DFT-r2SCAN gives Ti2PtCu (space group P21/m, #11) a magnetization M of 0.00 μB/atom.

DFT-r2SCAN predicts that Hf2PdAu6 (space group C2/m, #12) has an ε2^inter(3 eV) of 14 and an ε2^inter(5 eV) of 8.7.

r²SCAN+U gives La2NiPtO6 (space group C2/m) a mh* (∥ b) of 1.5 m₀, a hole effective mass at 8° from the a* axis of 2.2 m₀ and a valence-band hole effective mass at an angle of 8° to c of 2.6 m₀.

r²SCAN+U gives MgFeO3 (space group Pnma, #62) a magnetization M of 0.80 μB/atom.

r²SCAN+rVV10 shifted to the HSE06 gap predicts that BiCdInS4 (space group Imma, #74) has a calculated onset energy in excess of the band gap Eg of 1.12 eV, a photon energy hν at the 10 per micron onset of direct absorption of 3.09 eV, an α at 589 nm (direct transitions only) of 0.00 per μm and an ideal solar cell efficiency for a 0.5 μm thick absorber with direct absorption only of 5.7 %.

DFT-r2SCAN predicts that MgRh2Sb (space group I4/mmm, #139) has a spectral position of the reflectivity minimum of 510 nm and a reflectivity at the dip wavelength of 43 %.

DFT-r2SCAN gives Zr4AuZn5 (space group C2/m, #12) a V/N of 17.9 Å³ per atom.

DFT-r2SCAN gives MnCo2Pt8 (space group C2/m, #12) a Vzz at the Mn nucleus of 0.90 ×10²¹ V/m², an EFG asymmetry parameter η at the Mn site of 0.67, an abs(CQ) for Mn of 7.14 MHz, a position of the highest-frequency peak in the manganese NQR spectrum of 1.99 MHz, a Vzz at the Co nucleus of -3.91 ×10²¹ V/m² and an EFG asymmetry parameter η at the Co site of 0.44.

r²SCAN+U predicts that Lu2MnTiO6 (space group P21/c, #14) has an enthalpy of formation of -3.38 eV per atom.

r²SCAN+rVV10 predicts that C2H3Cd2N3O5S (space group C2/c, #15) has a number of electrons in occupied 4d states per Cd atom of 10, a Cd 4d-band center vs. VBM (occupied states) of -5.92 eV, a number of electrons in occupied 2p states per C atom of 2.5, a C 2p-band center vs. VBM (occupied states) of -4.81 eV, a number of electrons in occupied 2p states per O atom of 5.0 and an O 2p-band center vs. VBM (occupied states) of -2.99 eV.

r²SCAN+rVV10 gives SmTbBr3 (space group C2/m) a first-neighbor distance r(Sm–Br) of 2.88 Å and a first-neighbor distance r(Tb–Br) of 2.90 Å.

DFT-r2SCAN predicts that PaPuP2 (space group R-3m) has a magnetization M of 1.23 μB/atom.